Computed values

- CH3OH adsorbate on Rh(211) precovered with acetylacetonate (acac) at an areal density of 1.7 nm⁻², 1.78 nm² cell, acac: acetylacetonate: RPBE//rev-vdW-DF2 (remark: the same calculation in rev-vdW-DF2 missed its lab check on clean surfaces; the clean surface's cell may differ in width) adsorption energy relative to that on the clean surface (positive = destabilized) -0.16 eV
- Si-I, complex formed by Pt at a substitutional site and Sb at a substitutional site (Pt_Si–Sb_Si), energetically preferred configuration in each charge state: HSE06 algebraically smallest eigenvalue of Pij, the elastic dipole tensor, in the +1 charge state with EF at the valence-band edge (positive if the crystal expands) 0.3 eV, intermediate principal value of the elastic dipole tensor (positive = expansive) for charge state +1, Fermi level at the VBM 0.3 eV, largest elastic dipole eigenvalue at charge +1, Fermi energy at the valence-band maximum (positive if the lattice expands) 17.4 eV
- Ge [Fd-3m], ordered alloy with Ti on 1 of 16 Ge sites, neutral Ge15Ti cell of symmetry F-43m, in shear on (111) along [11-2], other stresses relaxed: r2SCAN shear force per unit deformed area at 21% shear strain 4.82 GPa, shear force per unit deformed area at 24.5% shear strain 4.84 GPa, shear force per unit deformed area at 26.2% shear strain 4.82 GPa
- InAlP2 (space group P-4m2) with 12.5% of the Al atoms replaced by Be (1.4×10²¹ cm⁻³), atomically ordered alloy, neutral dopants on a regular lattice, r2SCAN cell of the dopant-free crystal, SOC off: r2SCAN (remark: the same calculation in HSE06 missed its lab check) computed Eg(charged) − Eg(neutral) for the undoped host with as many holes in jellium 0.054 eV, optical effective mass of the undoped host with the same number of holes in a jellium background 0.702 mₑ, unscreened free-carrier plasma energy of the dopant-free host under p-type jellium doping to the same carrier concentration 1.63 eV
- amorphous SiO2 surface with 4.1 OH groups per nm², band of the O-H stretch of weakly hydrogen-bonded OH bonded to Si (one mode per cell) at the reacting site before the step O-H* + (O)2MoCl3* → (O)3MoCl2* + HCl (earlier: MoCl5 binds at O-H and loses Cl as HCl, then the grafted group loses Cl as HCl to another O-H), cell covering 1.5 square nanometres: rev-vdW-DF2 (remark: one small patch, and a learned potential made the glass) mean length of the bonds involved in the stretch 0.975 Å
- monoclinic ZrO2, substitutional Os impurity at the Zr site (Os_Zr), charge -3, spin 1/2, about C1 symmetry, nucleus: Zr with 7 O at 2.06 to 2.22 Å, 3.55 Å from the atom with the most spin: PBEsol on HSE06 geometries (remark: this charge is never the stable one) Voronoi atomic spin population ρ 0.005 electrons
- amorphous InGaZnO4 (cooled at 270 K/ps), O atom (bonded to 2 Ga and 1 Zn; 3.80 Å from the defect) at interstitial H (charge +1; as a hydroxyl; nearest metals Zn at 2.3 Å, Zn at 2.5 Å, Ga at 2.7 Å, Ga at 3.0 Å and In at 3.0 Å): r2SCAN (remark: not checked against measurements; a learned potential made the glass; without the cell's charged background, about 0.2 eV higher per unit of positive charge; with the core hole its sign may differ) initial-state O 1s core-level shift (CLS) from the mean O binding energy in the defect-free film 0.39 eV, initial-state chemical shift of the O 1s XPS binding energy from the same atom's defect-free value -0.06 eV
- bixbyite In2O3 [Ia-3], complex formed by a substitutional C impurity at the O site and a substitutional Ga impurity at the In site (C_O–Ga_In), energetically preferred configuration in each charge state: DD-r2SCAN (remark: the supercell may bias an open shell's anisotropy; not checked against measurements) algebraically smallest eigenvalue of Pij, the elastic dipole tensor, in the +3 charge state with EF at the valence-band edge (positive if the crystal expands) 8.2 eV, intermediate principal value of the elastic dipole tensor (positive = expansive) for charge state +3, Fermi level at the VBM 13.4 eV, largest elastic dipole eigenvalue at charge +3, Fermi energy at the valence-band maximum (positive if the lattice expands) 23.0 eV
- Ni3Si [Pm-3m], He in an interstitial position (He_i), He dissolved from He gas into its most stable position, adjacent to 3 Ni and 1 Si: RPBE on rescaled r2SCAN geometries (remark: not checked against measurements) solution energy without ZPE correction 5.04 eV, heat of solution with the ZPE correction calculated in r2SCAN 5.14 eV
- beta-Si3N4 [P63/m], complex formed by a substitutional Ge impurity at the Si site and H in an interstitial position (Ge_Si–H_i), net magnetization 0 μB (q = +1), 1 μB (q = 0): HSE06 (remark: it has rearranged away from the named sites; one charge is never the lowest (negative U); one vibration describes it poorly; such barriers missed their lab check, and real ones can be far lower) hole capture barrier Eb (classical, CCD, initial charge state q = 0) 0.18 eV
- clean InN(0001)-(2×2) surface with In adatoms, reaction NH3(g) → NH2* + H* (dissociative adsorption; NH2 goes to the In rest atom and H to the In adatom) at an adatom and the nearest rest atom (bare In and bare In), cell cross-section 1.30 nm² parallel to the surface: RPBE//r2SCAN+rVV10 (remark: r2SCAN+rVV10 missed its lab check on barriers; its electronic state is in doubt; the path was followed in a higher electronic state) transition-state energy relative to the separated reactants 0.76 eV, reverse activation barrier Ea(rev) 1.55 eV
- reaction CH3CH(CH3)OH* → CH3CH(CH3)O* + H* on Ru(0001) precovered with 1.3 DMBD per nm², 1.59 nm² cell, dmbd: 2,3-dimethylbutadiene: RPBE//rev-vdW-DF2 (remark: the clean surface's cell may differ in width) coverage-induced shift of the transition-state energy from its clean-surface value, both relative to the gas phase -0.03 eV